Computed values

HfZrO4 [Pc], Hf vacancy, an ordered alloy / PBE0 (remark: v_Hf can rearrange into a lower defect) / (2-/4-) CTL above the VBM: 2.30 eV
stannite-type copper zinc germanium sulfide, copper on the zinc site / r2SCAN with HSE06 band edges / (0/1-) CTL above the VBM: 0.09 eV / (0/1-) CTL below the CBM: 1.55 eV
Bi$_4$Cu$_3$La$_3$ [I$\bar{4}$3d], zirconium-for-lanthanum substitution / DD-RSH-CAM / (1+/0) CTL above the VBM: 0.30 eV / (1+/0) CTL below the CBM: 0.00 eV
ordered Mg$_{0.125}$Cd$_{0.875}$Te [F$\bar{4}$3m], magnesium monovacancy / r2SCAN+rVV10 with HSE06 band edges (remark: further charges may be stable) / (1-/2-) CTL above the VBM: 0.70 eV / (1-/2-) CTL below the CBM: 1.06 eV
Ca2Mg2GeSi [P4mm], Li on Mg's site / r2SCAN with HSE06 band edges / (0/1-) CTL above the VBM: 0.01 eV / (0/1-) CTL below the CBM: 0.48 eV
IrTe$_6$Br$_3$ [R$\bar{3}$c], sulfur-for-bromine substitution / r2SCAN+rVV10 with HSE06 band edges (remark: further charges may be stable) / (0/1-) CTL above the VBM: 0.55 eV / (0/1-) CTL below the CBM: 1.11 eV
BaAs$_2$O$_6$ [C2/c], interstitial oxygen / r2SCAN with HSE06 band edges / (2+/1+) CTL above the VBM: 0.56 eV / (2+/1+) CTL below the CBM: 4.44 eV / (1+/0) CTL above the VBM: 1.54 eV / (1+/0) CTL below the CBM: 3.46 eV / (0/1-) CTL above the VBM: 2.36 eV / (0/1-) CTL below the CBM: 2.64 eV
hafnium silicate [I4$_1$/amd], fluorine-for-oxygen substitution adjacent to a silicon monovacancy / PBE0 (remark: F_O–v_Si(+1) can rearrange into a lower defect; the host may rearrange around F_O–v_Si(+1); the host may rearrange around F_O–v_Si(0); F_O–v_Si can rearrange into a lower defect) / (1+/0) CTL above the VBM: 2.23 eV
monoclinic hafnium oxide, nitrogen-for-oxygen substitution adjacent to a nitrogen-for-oxygen substitution / HSE06 (remark: N_O–N_O(+6) may not be converged) / (6+/4+) CTL above the VBM: 0.38 eV / (6+/4+) CTL below the CBM: 5.31 eV
tricalcium tungstate [P2$_1$/c], nitrogen-for-oxygen substitution, 4e (0.26, 0.73, 0.43) / r2SCAN with HSE06 band edges / (3+/2+) CTL above the VBM: 1.78 eV / (3+/2+) CTL below the CBM: 2.90 eV
eulytine-type bismuth germanate, lead-for-bismuth substitution / r2SCAN with HSE06 band edges / (0/1-) CTL above the VBM: 1.37 eV / (0/1-) CTL below the CBM: 3.58 eV
thorium nitride iodide [P4/nmm], nitrogen monovacancy / r2SCAN+rVV10 with HSE06 band edges (remark: further charges may be stable) / (3+/2+) CTL above the VBM: 1.07 eV / (3+/2+) CTL below the CBM: 2.64 eV / (2+/1+) CTL above the VBM: 2.01 eV / (2+/1+) CTL below the CBM: 1.71 eV
monoclinic zirconia [P2$_1$/c], lanthanum-for-zirconium substitution adjacent to the hydrogen interstitial / PBE0 / (1+/0) CTL above the VBM: 0.89 eV / (0/2-) CTL above the VBM: 4.52 eV
sodium triselenide [Pnma], nitrogen-for-selenium substitution, 4c position, (x, y, z) = (0.38, 0.25, 0.2) / r2SCAN with HSE06 band edges (remark: further charges may be stable) / (0/1-) CTL above the VBM: 1.02 eV / (0/1-) CTL below the CBM: 0.37 eV
magnesium orthosilicate [P$\bar{3}$m1], lithium-for-magnesium substitution, 3f site at (0.5, 0, 0.5) / r2SCAN with HSE06 band edges (remark: further charges may be stable) / (0/1-) CTL above the VBM: 1.88 eV / (0/1-) CTL below the CBM: 4.79 eV
zirconium disulfide [P6$_3$mc], fluorine-for-sulfur substitution, crystallographic site 2a located at 0, 0, 0.12 / r2SCAN+rVV10 with HSE06 band edges / (1+/0) CTL above the VBM: 1.76 eV / (1+/0) CTL below the CBM: 0.02 eV
ZrSr$_2$O$_4$ [Pbam], oxygen monovacancy, at (x, y, z) = (0.21, 0.05, 0), Wyckoff 4g / r2SCAN with HSE06 band edges (remark: further charges may be stable) / (2+/1+) CTL above the VBM: 3.15 eV / (2+/1+) CTL below the CBM: 1.96 eV / (1+/0) CTL above the VBM: 4.14 eV / (1+/0) CTL below the CBM: 0.97 eV
Zn$_2$HgS$_3$ [Fdd2], sulfur monovacancy, site 16b, x/a = 0.02, y/b = 0.42, z/c = 0.62 / r2SCAN with HSE06 band edges (remark: further charges may be stable) / (2+/0) CTL above the VBM: 0.85 eV / (2+/0) CTL below the CBM: 1.26 eV
InSiTe [R$\bar{3}$m], bromine-for-tellurium substitution / r2SCAN+rVV10 with HSE06 band edges (remark: further charges may be stable) / (1+/1-) CTL above the VBM: 0.79 eV / (1+/1-) CTL below the CBM: 0.11 eV
Ge$_4$Se$_9$ [Pca2$_1$], chlorine-for-selenium substitution, crystallographic site 4a located at 0.15, 0.34, 0.48 / r2SCAN+rVV10 with HSE06 band edges / (1+/0) CTL above the VBM: 1.16 eV / (1+/0) CTL below the CBM: 1.12 eV / (0/1-) CTL above the VBM: 1.17 eV / (0/1-) CTL below the CBM: 1.11 eV
calcium fluoride [Fm$\bar{3}$m], calcium monovacancy adjacent to a fluorine monovacancy / r²SCAN (remark: the host may rearrange around v_Ca–v_F(+1)) / (1+/0) CTL above the VBM: 0.17 eV
MoIn$_2$O$_6$ [P4$_2$/mnm], molybdenum on the indium site / r2SCAN with HSE06 band edges (remark: further charges may be stable; Its formation energy is below zero at every Fermi level, so either the crystal takes up this defect in bulk, or a competing phase that would limit it isn't listed) / (3+/2+) CTL above the VBM: 1.83 eV / (3+/2+) CTL below the CBM: 0.49 eV
SbP$_5$O$_{14}$ [Pnma], oxygen monovacancy, Wyckoff position 8d at (0.12, 0.5, 0.68) / DD-RSH-CAM (remark: further charges may be stable) / (2+/0) CTL above the VBM: 4.51 eV / (2+/0) CTL below the CBM: 3.78 eV / (0/2-) CTL above the VBM: 5.17 eV / (0/2-) CTL below the CBM: 3.13 eV
Sr$_7$ZrB$_6$O$_{18}$ [R$\bar{3}$], oxygen monovacancy, frac. coords [0.01, 0.74, 0.8], Wyckoff symbol 18f / r2SCAN with HSE06 band edges / (2+/1+) CTL above the VBM: 3.08 eV / (2+/1+) CTL below the CBM: 2.78 eV / (1+/0) CTL above the VBM: 3.46 eV / (1+/0) CTL below the CBM: 2.40 eV / (0/1-) CTL above the VBM: 5.36 eV / (0/1-) CTL below the CBM: 0.50 eV